When VSi (space group Pnma) is calculated with PBE+D2, the density of states within about 0.4 eV of the Fermi energy is 0.905 states/eV per atom.

When ReMoS4 (space group P-3m1) (at 6 GPa) is calculated with r2SCAN (remark: doubtful), the density of states within about 0.4 eV of the Fermi energy is 0.397 states/eV per atom.

We ran SCAN on MoNb5N6 (space group Cmmm) and found that its density of states within about 0.4 eV of the Fermi energy is 0.499 states/eV per atom.

We ran PBEsol on In7N5As2 (space group R3m) and found that its density of states within about 0.4 eV of the Fermi energy is 0.132 states/eV per atom.

When Hf5ZrC6 (space group C2/m) (using the ZrTa5C6 cell parameters) is calculated with PBE, the density of states within about 0.4 eV of the Fermi energy is 0.141 states/eV per atom.

When TaNbMo2S8 (space group Pm) (-3.6% uniaxial strain along [010], other dimensions held) is calculated with rev-vdW-DF2, the density of states within about 0.4 eV of the Fermi energy is 0.507 states/eV per atom.

We ran TPSS on Ir4InLiO8 (space group F-43m) and found that its density of states within about 0.4 eV of the Fermi energy is 0.264 states/eV per atom.

When WS2 (space group P2_1/c) (uniaxial [001] strain of -3%) is calculated with LDA, the density of states within about 0.4 eV of the Fermi energy is 0.242 states/eV per atom.